{"formula": "GeBi2Se4", "sg": "#166", "xc": "DFT-LDA", "direction-averaged hole mass m_h (harmonic mean) [m0]": 0.259}
{"formula": "Al4InP2Sb3", "sg": "#44", "xc": "SCAN+rVV10", "direction-averaged hole mass m_h (harmonic mean) [m0]": 0.222}
{"formula": "Li2MgSnSe2S2", "sg": "Pc", "xc": "r2SCAN meta-GGA", "direction-averaged hole mass m_h (harmonic mean) [m0]": 0.722, "energy of mixing ΔE_mix (reference states: Li2MgSnS4 and Li2MgSnSe4, both in space group Pc) [meV atom⁻¹]": -0.427}
{"formula": "RbKMgH4", "sg": "I4mm", "xc": "r2SCAN meta-GGA", "remark": "doubtful", "direction-averaged hole mass m_h (harmonic mean) [m0]": 1.560}
{"formula": "alpha-BaHfP2O8", "xc": "DFT (PBEsol)", "remark": "doubtful", "direction-averaged hole mass m_h (harmonic mean) [m0]": 2.327}
{"formula": "Ba7SrGe4As8", "sg": "#1", "xc": "r2SCAN meta-GGA", "direction-averaged hole mass m_h (harmonic mean) [m0]": 0.686, "optical transition energy (median) [eV]": 3.261, "energy of mixing ΔE_mix (reference states: Ba2GeAs2 and Sr2GeAs2, both in space group P21/c) [meV atom⁻¹]": 2.991}
{"formula": "WTe3O12", "sg": "R-3", "xc": "DFT (PBEsol)", "direction-averaged hole mass m_h (harmonic mean) [m0]": 3.406, "optical transition energy (median) [eV]": 5.111, "energy of mixing ΔE_mix (reference states: TeO3 and WO3, both in space group R-3c) [meV atom⁻¹]": 4.811}
{"formula": "WMo2S3Te3", "sg": "#8", "case": "2D sheet, thickness 1 layer", "xc": "r²SCAN+rVV10", "direction-averaged hole mass m_h (harmonic mean) [m0]": 4.173}
{"formula": "K2Sr2STe2", "sg": "Immm", "xc": "r2SCAN meta-GGA", "direction-averaged hole mass m_h (harmonic mean) [m0]": 0.518, "shear modulus (VRH average) [GPa]": 9.80, "aggregate Young's modulus Y (VRH) [GPa]": 25.72, "ν (Hill average)": 0.313, "isotropic aggregate V_P [km/s]": 3.217, "isotropic aggregate V_S [km/s]": 1.679}
{"formula": "RbKSrCr2O8", "sg": "R3m", "xc": "HSE06 hybrid DFT", "remark": "doubtful", "direction-averaged hole mass m_h (harmonic mean) [m0]": 2.858}
{"formula": "ordered Sb2S0.5Te2.5", "sg": "#8", "case": "2D sheet, number of layers: 2", "xc": "rVV10", "remark": "doubtful: the gap is so narrow that the bands may be inverted", "direction-averaged hole mass m_h (harmonic mean) [m0]": 0.290}
{"formula": "Al2Si2S3O3", "sg": "#1", "xc": "DFT (PBEsol)", "direction-averaged hole mass m_h (harmonic mean) [m0]": 1.164, "shear modulus (VRH average) [GPa]": 54.95, "aggregate Young's modulus Y (VRH) [GPa]": 139.4, "maximum zone-centre phonon frequency ω_max of the modelled cell [cm⁻¹]": 849.9, "ν (Hill average)": 0.268, "isotropic aggregate V_P [km/s]": 7.670}
{"formula": "Al3GaC3", "sg": "Pm", "xc": "r2SCAN meta-GGA", "direction-averaged hole mass m_h (harmonic mean) [m0]": 0.627, "optical transition energy (median) [eV]": 6.099, "energy of mixing ΔE_mix (reference states: Al4C3 and Ga4C3, both in space group R-3m) [meV atom⁻¹]": 6.217}
{"formula": "CdAt2", "sg": "#166", "xc": "DFT (PBEsol)", "remark": "doubtful", "direction-averaged hole mass m_h (harmonic mean) [m0]": 0.747}
{"formula": "CsBaIrH6", "sg": "#216", "xc": "vdW-DF", "remark": "doubtful", "direction-averaged hole mass m_h (harmonic mean) [m0]": 7.888}
{"formula": "AlPSiS", "sg": "#156", "xc": "r²SCAN+D3(BJ)", "direction-averaged hole mass m_h (harmonic mean) [m0]": 0.554}
{"formula": "BeCdSSe", "sg": "#156", "xc": "PBEsol+D3(BJ)", "direction-averaged hole mass m_h (harmonic mean) [m0]": 0.345}
{"formula": "Rb3K2LiBi2", "sg": "#166", "xc": "HSE06 hybrid DFT", "direction-averaged hole mass m_h (harmonic mean) [m0]": 0.965, "shear modulus (VRH average) [GPa]": 5.33, "aggregate Young's modulus Y (VRH) [GPa]": 13.86, "single-crystal elastic constant C11 [GPa]": 24.87, "single-crystal elastic constant C12 [GPa]": 8.73, "single-crystal elastic constant C13 [GPa]": 2.33}
{"formula": "BaSeP2O8", "sg": "#12", "xc": "DFT (PBEsol)", "remark": "doubtful", "direction-averaged hole mass m_h (harmonic mean) [m0]": 2.562}
{"formula": "o-silicon diphosphide", "sg": "#62", "xc": "r²SCAN+D3(BJ)", "direction-averaged hole mass m_h (harmonic mean) [m0]": 0.731}
{"formula": "Mg3HgTeSe3", "sg": "#160", "xc": "DFT (PBEsol)", "direction-averaged hole mass m_h (harmonic mean) [m0]": 0.302, "shear modulus (VRH average) [GPa]": 13.85, "aggregate Young's modulus Y (VRH) [GPa]": 37.69, "maximum zone-centre phonon frequency ω_max of the modelled cell [cm⁻¹]": 286.1, "energy of mixing ΔE_mix (reference states: Mg3HgTe4 and Mg3HgSe4, both in space group P-43m) [meV atom⁻¹]": 11.39, "ν (Hill average)": 0.360}
{"formula": "HfS2", "sg": "R-3m", "case": "sheet, 3 layers", "xc": "rVV10", "direction-averaged hole mass m_h (harmonic mean) [m0]": 0.295}
{"formula": "ZrGe3O8", "sg": "#3", "xc": "DFT (PBEsol)", "remark": "doubtful", "direction-averaged hole mass m_h (harmonic mean) [m0]": 2.015}
{"formula": "TaNbO5", "sg": "#8", "xc": "HLE17", "direction-averaged hole mass m_h (harmonic mean) [m0]": 1.412}
{"formula": "BaSrSn2O4", "sg": "Pmm2", "xc": "DFT (PBEsol)", "direction-averaged hole mass m_h (harmonic mean) [m0]": 1.496, "maximum zone-centre phonon frequency ω_max of the modelled cell [cm⁻¹]": 656.4, "energy of mixing ΔE_mix (reference states: SrSnO2 and BaSnO2, both in space group Pmmn) [meV atom⁻¹]": 12.87}
{"formula": "Sr2TeSeV4O16", "sg": "#12", "xc": "optB88-vdW", "remark": "doubtful", "direction-averaged hole mass m_h (harmonic mean) [m0]": 2.734}
{"formula": "MgCdSe2", "sg": "P-4m2", "xc": "vdW-DF3-opt1", "direction-averaged hole mass m_h (harmonic mean) [m0]": 0.334}
{"formula": "CdZn2STeSe", "sg": "#8", "xc": "GLLB-SC", "direction-averaged hole mass m_h (harmonic mean) [m0]": 0.270}
{"formula": "ordered Sn0.25Si0.75O2", "sg": "#115", "xc": "LAK", "remark": "doubtful", "direction-averaged hole mass m_h (harmonic mean) [m0]": 2.318}
{"formula": "AgAuCl4 (silver tetrachloroaurate)", "sg": "#15", "xc": "optB88-vdW", "direction-averaged hole mass m_h (harmonic mean) [m0]": 1.521}
{"formula": "HfSn3S4Se4", "sg": "#8", "xc": "r²SCAN+D3(BJ)", "direction-averaged hole mass m_h (harmonic mean) [m0]": 0.584}
{"formula": "ordered Cd0.2Mg0.8O", "sg": "#82", "xc": "N12", "remark": "doubtful", "direction-averaged hole mass m_h (harmonic mean) [m0]": 3.802}